First-principles data

| compound | system | theory | remark | O 1s BE (vs. E_vac of the adsorbate-free surface, one-point calibration to experiment) [eV] | binding energy offset of the oxygen 1s photoemission peak from the substrate's own peak [eV] | O 1s XPS shift due to initial-state effects, measured from the substrate's own peak [eV] | core-hole screening contribution to the O 1s BE shift relative to the substrate signal [eV] |
|---|---|---|---|---|---|---|---|
| amorphous SiO2 with 4.1 OH per nm² | O atom (in BHO; bonded to H and B; accepting an H bond from O, donating an H bond to O) of the adsorbed product of the step O-H* + O-B(OH)2* → (O)2B(OH)* + H2O (earlier: BCl3 binds at O-H and loses Cl as HCl, then H2O replaces the grafted group's Cl with OH, releasing HCl (twice)), coverage 0.69 per nm² | r2SCAN ΔSCF on r2SCAN+rVV10 geometries | its lab check passed, but had no case like this; one small patch, and a learned potential made the glass; the surface is metastable, as it has a lower form; the product may have lower forms | 538.85 | 0.64 | 0.01 | 0.63 |